Calculated properties

Formula & System & Theory & Remark & Result \\
\hline
H:GaP(001)-2×2 & neutral Te atom on P's site, one H on each dimer, 1.18 nm² cell & r²SCAN+rVV10 & includes a rearrangement of the surface & mean length of the Te atom's bonds to the host (in the top atomic layer (a covered site)) 2.70 Å \\
clean Si(001)-2×1, with its top layer of Sb & neutral Te atom on Si's site, 2.36 nm² cell & r²SCAN+rVV10 & includes a rearrangement of the surface & average Te–host bond length, third atomic layer, beneath a dimer row 2.57 Å; mean bond length of Te to its host neighbors in the fourth layer, inter-row site 2.62 Å \\